Simulation summary

antipolar orthorhombic (Pbca) Hf0.5Zr0.5O2 with Ba on 6.25% of the cation sites and compensating vacancies on 3.12% of the O sites, clamped to the polar phase's (001) plane at -2% biaxial strain, in its own lowest orientation, one quasi-random Hf15Zr15Ba2O62 cell | r²SCAN+rVV10 | effective coordination number (ECN) of Ba 7.1 | average length of bonds to Ba 2.639 Å | effective coordination number (ECN) of Hf 6.6 | average length of bonds to Hf 2.125 Å | effective coordination number (ECN) of Zr 6.5 | average length of bonds to Zr 2.142 Å
Ba-Mo co-doped Pbcn HfO2 (6.25 cat.% Ba, 6.25 cat.% Mo), unstressed, disorder represented by a single Hf28Ba2Mo2O64 quasirandom cell | r²SCAN+rVV10 | effective coordination number (ECN) of Ba 6.9 | average length of bonds to Ba 2.545 Å | effective coordination number (ECN) of Hf 5.7 | average length of bonds to Hf 2.086 Å | effective coordination number (ECN) of Mo 5.1 | average length of bonds to Mo 1.885 Å
antipolar o-Hf0.5Zr0.5O2 (Pbca) with 3.12% Ba cation substitution compensated by 1.56% vacancies on the O sublattice, εxx = εyy = +1% referred to the polar phase's (001) plane, this phase's own lowest-energy orientation, one SQS realization, Zr16Hf15BaO63 | r²SCAN+rVV10 | effective coordination number (ECN) of Ba 7.3 | average length of bonds to Ba 2.633 Å | effective coordination number (ECN) of Hf 6.7 | average length of bonds to Hf 2.132 Å | effective coordination number (ECN) of Zr 6.7 | average length of bonds to Zr 2.150 Å